Calculated properties

We ran r2SCAN meta-GGA on oxygen vacancy near the a-Al$_2$O$_3$/a-InGa$_3$Zn$_2$O$_8$ interface (6.7 Å into the amorphous InGa3Zn2O8 from interface 2, total charge +1, reaction: H in the O vacancy → the vacancy + H on a nearby anion) (remark: one path at one site in one model; an end point may not be fully relaxed; more than one step, with one saddle converged; the path dips below its end; the products have a lower arrangement; only H's modes are counted; not checked against measurements) and found that its zero-point correction to the forward barrier (with hydrogen) is -0.049 eV, its zero-point correction to the forward barrier (with deuterium) is -0.034 eV, its zero-point correction to the reverse barrier (with hydrogen) is -0.170 eV, its zero-point correction to the reverse barrier (with deuterium) is -0.120 eV, its zero-point correction to the reaction energy (with hydrogen) is 0.122 eV and its zero-point correction to the reaction energy (with deuterium) is 0.086 eV.